compound & space group & case & theory & remark & result \\
\hline
As$_2$GeNi$_5$ & - & (001)-cut slab, about 11 Å thick (on the ordered crystal's own axes) & DFT-PBEsol & - & average DOS within approximately ±0.2 eV of the Fermi level 0.608 states/eV per atom \\
(10$\bar{1}$0) CrNbSi surface & P$\bar{6}$2m & 5.7 Å film & DFT-r2SCAN & - & average DOS within approximately ±0.2 eV of the Fermi level 0.613 states/eV per atom; spin polarization near the Fermi level -38.70 %; largest atomic spin magnetic moment 2.775 μ_B \\
(1 0 0) AgCa$_2$Cu$_2$ surface & C2/c & 14.2 Å film & DFT-HSE06 & - & average DOS within approximately ±0.2 eV of the Fermi level 0.404 states/eV per atom \\
CaGe$_2$NiRu & I$\bar{4}$m2 & - & optB86b-vdW & - & average DOS within approximately ±0.2 eV of the Fermi level 0.383 states/eV per atom \\
(10$\bar{1}$0) Ba$_2$MgSn$_6$ surface & P$\bar{3}$m1 & 18.0 Å film & MVS & doubtful & average DOS within approximately ±0.2 eV of the Fermi level 0.252 states/eV per atom \\
(1 0 0) SSbU surface & P4/nmm & 4.0 Å film & DFT-PBEsol & - & average DOS within approximately ±0.2 eV of the Fermi level 2.051 states/eV per atom; spin polarization near the Fermi level 87.26 %; largest atomic spin magnetic moment 2.178 μ_B \\
MgSc3In2 & - & (110) film, about 8 Å thick, with Tl for the outermost In & vdW-DF3-opt2 & - & average DOS within approximately ±0.2 eV of the Fermi level 1.377 states/eV per atom \\
(0 1 0) AlC$_4$TiV$_2$ surface & C2/m & 5.9 Å film & DFT-HSE06 & - & average DOS within approximately ±0.2 eV of the Fermi level 0.279 states/eV per atom \\
CuZn2Al & Pmmn & (100) surface, 4.3 Å film & DFT-r2SCAN & - & average DOS within approximately ±0.2 eV of the Fermi level 0.345 states/eV per atom \\
(1 1 0) Co$_2$FePt surface & P4mm & 3.7 Å film & DFT-r2SCAN & - & average DOS within approximately ±0.2 eV of the Fermi level 0.750 states/eV per atom; spin polarization near the Fermi level -60.76 %; largest atomic spin magnetic moment 3.178 μ_B \\
(10$\bar{1}$0) Au$_7$Cu$_2$ surface & P$\bar{6}$2m & 20.0 Å film & BEEF-vdW & - & average DOS within approximately ±0.2 eV of the Fermi level 0.271 states/eV per atom \\
InPd$_4$Sb$_3$ & Imm2 & - & DFT-HSE06 & - & average DOS within approximately ±0.2 eV of the Fermi level 0.336 states/eV per atom \\